First-principles data

Formula  Space group  Case  expt.  Theory  Result
tetragonal Ca3Li2Al  P4/mmm  -  -  BEEF-vdW  electronic density of states near the Fermi level (within about 0.2 eV) 0.771 states/eV per atom
tetragonal Mg2Sc2Ni  I4/mmm  -  -  LDA  electronic density of states near the Fermi level (within about 0.2 eV) 0.560 states/eV per atom
tetragonal TaPd  P4/mmm  -  -  WC  electronic density of states near the Fermi level (within about 0.2 eV) 0.759 states/eV per atom; Fermi-surface average of vF 5.319 10⁵ m/s; Drude ħω_p (rms average over x, y and z) 6.451 eV; ωp (basal plane) 6.470 eV; ωp ∥ c 6.412 eV; orientation-averaged ρλ product 7.394 10⁻¹⁶ Ω m²
Ag  Fm-3m  -2% uniaxial strain along [110]  unstrained Ag (Fm-3m): plasma energy = 8.81 eV  r2SCAN  electronic density of states near the Fermi level (within about 0.2 eV) 0.256 states/eV per atom; Fermi-surface average of vF 14.76 10⁵ m/s; Drude ħω_p (rms average over x, y and z) 9.368 eV; orientation-averaged ρλ product 8.488 10⁻¹⁶ Ω m²; strain energy Es 1.726 meV atom⁻¹; uniaxial normal stress (compression negative) -2.000 GPa
tetragonal SrCuAsF  P4/nmm  -  -  LDA  electronic density of states near the Fermi level (within about 0.2 eV) 0.379 states/eV per atom
ZrTaSi  I4/mmm  +1.5% shear strain between [001] and [100]  -  SG4  electronic density of states near the Fermi level (within about 0.2 eV) 0.499 states/eV per atom; strain energy Es 1.106 meV atom⁻¹; tangential stress 1.334 GPa
HfNbCu  P4/nmm  -  -  SCAN  electronic density of states near the Fermi level (within about 0.2 eV) 0.781 states/eV per atom
trigonal TaNb2S2Se4  P3m1  lattice fixed to that of TaPt2S2Se4  -  rVV10  electronic density of states near the Fermi level (within about 0.2 eV) 0.858 states/eV per atom